Relaxed structures from a DFT study of Co(iPr-dad)2 adsorbed on Co/Si-terminated CoSi(100) precovered with 0.6 iPr-dad per nm²

They can include metastable forms and reference structures, such as a clean host or a free molecule. Learned potentials proposed many of the starting structures, and made any amorphous part.

A slab (C24Co65H48N6Si64, net moment 0.8 μB), relaxed in rev-vdW-DF2 with the first 64 atoms held:
207
Lattice="12.4992 0 0 0 12.4992 0 0 0 32.5" pbc="T T F"
Co 0 2.219 6
Co 6.25 2.219 6
Co 3.125 5.344 6
Co 9.374 5.344 6
Co 0 8.469 6
Co 6.25 8.469 6
Co 3.125 11.594 6
Co 9.374 11.594 6
Si 0.983 0 6.055
Si 7.232 0 6.055
Si 4.107 3.125 6.055
Si 10.357 3.125 6.055
Si 0.983 6.25 6.055
Si 7.232 6.25 6.055
Si 4.107 9.374 6.055
Si 10.357 9.374 6.055
Si 4.687 0.58 6.874
Si 10.937 0.58 6.874
Co 2.468 1.562 6.929
Co 8.718 1.562 6.929
Si 1.562 3.704 6.874
Si 7.812 3.704 6.874
Co 5.593 4.687 6.929
Co 11.842 4.687 6.929
Si 4.687 6.829 6.874
Si 10.937 6.829 6.874
Co 2.468 7.812 6.929
Co 8.718 7.812 6.929
Si 1.562 9.954 6.874
Si 7.812 9.954 6.874
Co 5.593 10.937 6.929
Co 11.842 10.937 6.929
Co 4.687 2.468 8.21
Co 10.937 2.468 8.21
Co 1.562 5.593 8.21
Co 7.812 5.593 8.21
Co 4.687 8.718 8.21
Co 10.937 8.718 8.21
Co 1.562 11.842 8.21
Co 7.812 11.842 8.21
Si 0.58 1.562 8.264
Si 6.829 1.562 8.264
Si 3.704 4.687 8.264
Si 9.954 4.687 8.264
Si 0.58 7.812 8.264
Si 6.829 7.812 8.264
Si 3.704 10.937 8.264
Si 9.954 10.937 8.264
Co 5.344 0 9.139
Co 11.594 0 9.139
Si 3.125 0.983 9.084
Si 9.374 0.983 9.084
Co 2.219 3.125 9.139
Co 8.469 3.125 9.139
Si 0 4.107 9.084
Si 6.25 4.107 9.084
Co 5.344 6.25 9.139
Co 11.594 6.25 9.139
Si 3.125 7.232 9.084
Si 9.374 7.232 9.084
Co 2.219 9.374 9.139
Co 8.469 9.374 9.139
Si 0 10.357 9.084
Si 6.25 10.357 9.084
Co 0.012 2.221 10.418
Co 6.25 2.213 10.412
Co 3.138 5.347 10.424
Co 9.383 5.327 10.431
Co 0.01 8.459 10.422
Co 6.277 8.486 10.439
Co 3.129 11.581 10.415
Co 9.376 11.591 10.447
Si 0.981 0.001 10.486
Si 4.101 3.139 10.478
Si 10.352 3.12 10.494
Si 0.983 6.248 10.488
Si 7.234 6.242 10.494
Si 4.122 9.377 10.488
Si 10.357 9.37 10.493
Si 7.237 12.482 10.522
Si 4.671 0.585 11.285
Si 10.965 0.567 11.285
Co 2.474 1.546 11.296
Si 1.564 3.701 11.301
Si 7.817 3.686 11.32
Co 5.607 4.669 11.308
Co 11.851 4.665 11.324
Si 4.703 6.824 11.303
Si 10.941 6.81 11.303
Co 2.493 7.79 11.302
Co 8.735 7.777 11.304
Si 1.558 9.939 11.293
Si 7.85 9.959 11.319
Co 11.86 10.903 11.303
Co 8.742 1.519 11.373
Co 5.635 10.931 11.377
Co 4.688 2.511 12.59
Co 10.979 2.485 12.605
Co 1.611 5.62 12.603
Co 7.848 5.593 12.624
Co 4.742 8.743 12.61
Co 10.989 8.727 12.603
Co 1.599 11.864 12.597
Si 6.767 1.601 12.665
Si 3.694 10.925 12.722
Si 0.617 1.563 12.838
Si 9.951 4.62 12.846
Si 0.608 7.791 12.812
Co 7.846 11.878 12.785
Si 3.733 4.685 12.854
Si 6.88 7.777 12.869
Si 10.022 10.913 12.875
Co 2.203 3.095 13.415
Co 5.333 6.212 13.422
Co 11.58 6.19 13.435
Co 2.209 9.325 13.399
Co 8.496 9.304 13.41
Co 11.636 12.444 13.39
Si 9.592 0.921 13.521
Si 3.183 0.972 13.468
Co 8.341 3.029 13.514
Si 0.098 4.074 13.471
Si 6.289 4.091 13.5
Si 3.225 7.202 13.45
Si 9.468 7.178 13.45
Si 6.363 10.198 13.518
Si 0.093 10.305 13.485
Co 5.306 12.482 13.454
C 7.773 12.463 14.796
N 8.492 1.25 14.929
N 5.7 11.177 14.975
C 6.332 12.413 15.157
H 11.969 6.815 15.331
H 3.771 10.418 15.283
H 8.348 11.683 15.338
H 10.83 2.482 15.713
H 9.486 3.649 15.727
H 5.382 8.613 15.781
H 5.938 0.553 15.947
C 4.652 10.664 15.912
H 1.809 6.485 15.987
H 1.408 8.222 15.971
H 1.108 12.126 15.992
H 0.477 1.284 16.123
C 9.915 2.772 16.248
C 8.89 1.65 16.305
H 9.621 7.032 16.27
C 12.243 6.91 16.438
H 3.886 0.122 16.49
H 0.022 4.764 16.54
C 1.22 7.267 16.49
C 5.125 9.358 16.549
H 7.122 2.874 16.609
C 0.852 0.426 16.703
H 9.352 0.762 16.781
C 10.077 7.89 16.77
H 10.882 5.297 16.98
N 11.404 7.979 16.972
C 4.221 11.682 16.954
C 7.692 2.099 17.147
C 11.947 5.545 17.064
H 11.366 12.266 17.124
H 1.768 0.747 17.223
H 4.311 8.941 17.164
H 8.242 8.986 17.217
H 5.998 9.523 17.194
H 10.178 3.083 17.269
C 9.33 8.953 17.284
H 7.016 1.274 17.401
H 7.634 11.195 17.438
H 1.58 7.364 17.524
H 3.373 11.264 17.516
H 5.029 11.899 17.672
C 12.288 12.456 17.698
N 10.056 9.904 17.897
Co 11.884 9.495 17.99
H 8.052 2.531 18.094
H 12.221 5.527 18.13
H 11.687 1.96 18.274
N 0.145 11.163 18.313
H 9.856 11.906 18.402
C 7.896 11.069 18.499
C 9.403 10.948 18.703
C 12.022 1.033 18.759
H 7.363 10.19 18.893
H 7.531 11.951 19.045
C 1.198 11.124 19.142
H 0.44 1.268 19.318
H 0.677 6.852 19.264
N 0.569 8.921 19.348
H 1.811 12.002 19.355
H 11.257 0.714 19.481
C 1.426 9.875 19.729
H 10.848 7.539 19.804
C 0.512 7.622 20.035
C 9.719 10.732 20.189
H 10.804 10.685 20.355
H 2.213 9.705 20.464
H 9.274 9.785 20.534
C 11.601 7.411 20.594
H 2.591 7.514 20.72
H 9.3 11.553 20.79
H 11.504 6.398 21.013
C 1.57 7.418 21.117
H 11.394 8.142 21.391
H 1.466 6.405 21.53
H 1.446 8.131 21.947

A slab (C24Co65H48N6Si64, net moment 0.6 μB), relaxed in rev-vdW-DF2 with the first 64 atoms held:
207
Lattice="12.4992 0 0 0 12.4992 0 0 0 32.5" pbc="T T F"
Co 0 2.219 6
Co 6.25 2.219 6
Co 3.125 5.344 6
Co 9.374 5.344 6
Co 0 8.469 6
Co 6.25 8.469 6
Co 3.125 11.594 6
Co 9.374 11.594 6
Si 0.983 0 6.055
Si 7.232 0 6.055
Si 4.107 3.125 6.055
Si 10.357 3.125 6.055
Si 0.983 6.25 6.055
Si 7.232 6.25 6.055
Si 4.107 9.374 6.055
Si 10.357 9.374 6.055
Si 4.687 0.58 6.874
Si 10.937 0.58 6.874
Co 2.468 1.562 6.929
Co 8.718 1.562 6.929
Si 1.562 3.704 6.874
Si 7.812 3.704 6.874
Co 5.593 4.687 6.929
Co 11.842 4.687 6.929
Si 4.687 6.829 6.874
Si 10.937 6.829 6.874
Co 2.468 7.812 6.929
Co 8.718 7.812 6.929
Si 1.562 9.954 6.874
Si 7.812 9.954 6.874
Co 5.593 10.937 6.929
Co 11.842 10.937 6.929
Co 4.687 2.468 8.21
Co 10.937 2.468 8.21
Co 1.562 5.593 8.21
Co 7.812 5.593 8.21
Co 4.687 8.718 8.21
Co 10.937 8.718 8.21
Co 1.562 11.842 8.21
Co 7.812 11.842 8.21
Si 0.58 1.562 8.264
Si 6.829 1.562 8.264
Si 3.704 4.687 8.264
Si 9.954 4.687 8.264
Si 0.58 7.812 8.264
Si 6.829 7.812 8.264
Si 3.704 10.937 8.264
Si 9.954 10.937 8.264
Co 5.344 0 9.139
Co 11.594 0 9.139
Si 3.125 0.983 9.084
Si 9.374 0.983 9.084
Co 2.219 3.125 9.139
Co 8.469 3.125 9.139
Si 0 4.107 9.084
Si 6.25 4.107 9.084
Co 5.344 6.25 9.139
Co 11.594 6.25 9.139
Si 3.125 7.232 9.084
Si 9.374 7.232 9.084
Co 2.219 9.374 9.139
Co 8.469 9.374 9.139
Si 0 10.357 9.084
Si 6.25 10.357 9.084
Co 0.013 2.203 10.422
Co 6.273 2.22 10.422
Co 3.133 5.338 10.425
Co 9.396 5.339 10.419
Co 0.011 8.474 10.429
Co 6.262 8.463 10.43
Co 3.139 11.587 10.426
Co 9.391 11.606 10.434
Si 7.24 0.006 10.498
Si 4.116 3.117 10.478
Si 10.364 3.119 10.479
Si 0.981 6.251 10.488
Si 7.234 6.257 10.472
Si 4.108 9.368 10.492
Si 10.36 9.382 10.5
Si 0.984 12.492 10.49
Si 4.701 0.568 11.295
Si 10.956 0.561 11.335
Co 2.491 1.533 11.304
Si 1.556 3.685 11.293
Si 7.837 3.702 11.291
Co 5.6 4.669 11.34
Co 11.86 4.655 11.299
Si 4.702 6.813 11.321
Si 10.947 6.825 11.296
Co 2.483 7.783 11.312
Co 8.726 7.8 11.313
Si 1.572 9.94 11.306
Si 7.82 9.952 11.306
Co 5.61 10.913 11.304
Co 11.849 10.93 11.345
Co 8.711 1.59 11.359
Co 4.75 2.486 12.595
Co 10.978 2.474 12.594
Co 1.589 5.609 12.605
Co 7.812 5.588 12.554
Co 4.724 8.721 12.614
Co 10.976 8.73 12.625
Co 1.608 11.854 12.604
Co 7.86 11.863 12.632
Si 3.689 4.677 12.736
Si 0.587 1.507 12.827
Si 9.96 4.665 12.785
Si 6.832 7.761 12.831
Si 3.733 10.918 12.847
Si 6.877 1.541 12.863
Si 0.602 7.786 12.86
Si 9.98 10.9 12.857
Si 3.228 0.942 13.438
Co 2.203 3.063 13.397
Co 11.565 6.179 13.401
Si 9.45 7.157 13.439
Co 2.216 9.32 13.416
Co 8.434 9.302 13.432
Si 6.313 10.319 13.443
Co 5.337 12.455 13.409
Si 9.445 0.961 13.46
Si 0.088 4.047 13.457
Si 6.337 3.989 13.469
Si 3.202 7.192 13.475
Si 0.108 10.291 13.49
Co 8.472 3.116 13.631
Co 5.301 6.179 13.556
Co 11.592 12.368 13.594
N 5.75 4.708 15.035
H 3.942 3.671 15.168
N 8.717 3.881 15.365
H 8.707 9.425 15.363
H 1.428 0.784 15.454
H 10.494 2.824 15.466
H 11.523 0.998 15.625
H 9.44 11.948 15.725
C 6.754 5.35 15.787
C 11.599 12.411 15.79
H 5.698 2.108 15.907
C 4.699 4.046 15.886
C 8.057 4.915 15.938
H 1.723 6.872 15.861
H 10.979 5.282 15.966
H 1.856 9.369 15.952
H 2.848 11.315 15.975
C 10.42 11.676 16.124
C 9.88 3.402 16.172
H 3.986 8.253 16.203
H 7.836 10.74 16.234
H 3.702 5.923 16.278
H 6.428 6.179 16.421
C 8.319 9.763 16.361
C 1.379 0.335 16.47
H 0.226 7.604 16.471
N 0.214 11.944 16.486
H 3.529 0.315 16.635
C 5.304 2.853 16.618
H 10.351 7.934 16.566
C 10.775 4.515 16.734
H 8.612 5.491 16.687
C 1.29 7.44 16.699
H 7.556 9.037 16.676
C 2.69 12.107 16.72
C 4.018 5.026 16.826
H 8.766 1.661 16.855
C 2.002 8.784 16.884
N 10.594 10.659 16.949
H 11.74 4.079 17.032
C 3.509 8.634 17.12
H 4.535 2.366 17.236
H 0.237 2.001 17.318
H 2.002 2.225 17.344
C 9.379 2.472 17.278
H 6.124 3.175 17.279
H 3.12 4.557 17.257
C 9.489 9.767 17.339
H 3.967 9.603 17.362
C 1.196 1.484 17.471
C 10.024 8.349 17.534
H 10.35 5.007 17.623
H 1.365 6.83 17.614
H 4.674 5.328 17.658
Co 12.34 10.613 17.692
H 2.703 11.662 17.726
H 10.224 2.024 17.82
H 9.235 7.699 17.944
H 3.73 7.927 17.934
H 8.762 3.032 17.999
N 1.328 9.537 17.955
H 10.88 8.341 18.225
H 9.111 10.132 18.314
H 1.228 1.101 18.503
H 10.011 12.167 18.981
C 1.545 9.171 19.229
H 11.472 0.613 19.336
H 2.318 8.454 19.51
N 12.213 10.516 19.554
C 10.699 12.47 19.781
C 0.67 9.769 20.131
H 9.613 9.927 20.293
H 10.133 0.564 20.516
C 11.328 11.263 20.465
C 10.268 10.336 21.075
H 0.754 9.686 21.218
H 11.962 11.639 21.292
H 10.737 9.492 21.601
H 9.645 10.889 21.793
